Computed values

formula  case  theory  remark  result
gas-phase abstraction Ru(EtCp)(dmpd) + OH → Ru(cyclo[C(CHCH3)CHCHCHCH])(dmpd) + H2O  dmpd: 2,4-dimethylpentadienyl  PW6B95-D3(BJ)//ωB97X-D3(BJ)  the same calculation in ωB97M-V missed its lab check on transition metals' reaction enthalpies  enthalpy of reaction at 298 K -118.7 kJ mol⁻¹
transition state of the gas-phase reaction Hf(CH3O)3Cp + cyclo[OSiH2OSiH2] → Hf(OSiH2OSiH2OCH3)(CH3O)2Cp  singlet path, step 2 of 2; second reactant: a molecular model of a siloxane ring of two Si; surface modeled: silica  ωB97X-D3(BJ)  -  Hf–O distance (bond broken in the reaction) 2.19 Å; Hf-O Mayer bond order (bond broken by the reaction) 0.41; Si–O distance (bond broken in the reaction) 1.83 Å; Si-O Mayer bond order (bond broken by the reaction) 0.70; separation of the hafnium and oxygen atoms between which the reaction forms a bond 2.17 Å; MBO of the Hf–O bond that forms in the reaction 0.44
anatase TiO2 with 1 Ca for Ti and 2 F for O in 16 formula units  lowest arrangement found, stress-free, space group P-4m2, the ideal anatase cell's axes a ≤ b  DFT-LDA  the same calculation in r2SCAN+rVV10 missed its lab check  soft-mode wavenumber along a 250 cm-1; soft-mode frequency (E ∥ b) 250 cm-1; soft TO mode frequency for E ∥ c 322 cm-1; ratio of the soft-mode dielectric strength to the ionic permittivity along a 0.24; soft-mode fraction of the ionic dielectric constant along b 0.24; fraction of the c-axis ionic permittivity due to the soft mode 0.42
second saddle point along the reaction coordinate for Si–Ge cleavage by HF2⁻ in water (SiGe modeled as a SiH2F-GeH3 cluster)  3 further explicit waters, etchant at 1 mol/L, associative path; at this point: Si-Ge breaks  ωB97M-V/SMD//B3LYP-D4  -  Si–Ge(leaving group) Wiberg bond index 0.33; q_IAO(central Si) 1.38 e; net atomic charge of the leaving Ge from IAO population analysis -0.28 e